First-principles data

With PET-MAD-S 1.6+D3(BJ) (machine-learned potential), we obtain for a neutral Te-on-Hg antisite (Te_Hg) (site 3 of 3) in MgHg₃Zn₂Te₆ (P3m1, trigonal) (36-atom supercell, referenced to the pure elements) a ΔEf of 1.80 eV.

Calculations on Co2Ag2Cu (R3m) with SOGGA11 yield an average DOS within approximately ±0.4 eV of the Fermi level of 1.029 states/eV per atom, a spin polarisation near the Fermi level of -68.43 % and a maximum local spin moment of 1.716 μB.

With DFT (r2SCAN), we obtain for a neutral Co-on-Pd antisite (Co_Pd) (next to 10 Co and 2 Pd) in Co₅Pd₃ (I4/mmm, tetragonal) (simulation box of 32 atoms) an average DOS within approximately ±0.4 eV of the Fermi level of 0.856 states/eV per atom, a spin polarisation near the Fermi level of -69.57 %, a total spin magnetic moment of the cell of 44.96 μB and a maximum local spin moment of 2.126 μB.

With hybrid DFT (HSE06), we obtain for a neutral Cd-on-Pb antisite (Cd_Pb) (site 3 of 3) in Pb₅CdS₆ (P3̄m1, trigonal) (simulation box of 36 atoms) a calculated largest energy gap near the Fermi level of 1.416 eV and a calculated energy gap between occupied and unoccupied states of 1.416 eV.